Calculated properties

Within PBE, the (001) surface of B20 CoGe (space group P213) (7.0 Å film) is found to have an average distance from each atom to its closest neighbor of 2.358 Å, a film thickness (nucleus to nucleus) of 5.507 Å and a minimum nearest-neighbour distance of 2.325 Å.
The (001) facet of ε-FeSi-type NiSi (6.8 Å thick) was studied in PBE, where its average distance from each atom to its closest neighbor equals 2.325 Å, its film thickness (nucleus to nucleus) equals 5.355 Å and its minimum nearest-neighbour distance equals 2.293 Å.
Within PBE, the (10-10) surface of MoC (space group P63/mmc) (7.6 Å film) is found to have an average distance from each atom to its closest neighbor of 2.134 Å, a film thickness (nucleus to nucleus) of 6.178 Å and a minimum nearest-neighbour distance of 2.086 Å.
Within PBEsol, the (110) facet of Y2ScInN4 (space group P4mm) (9.5 Å thick) is found to have an average distance from each atom to its closest neighbor of 2.259 Å, a film thickness (nucleus to nucleus) of 7.200 Å and a minimum nearest-neighbour distance of 2.144 Å.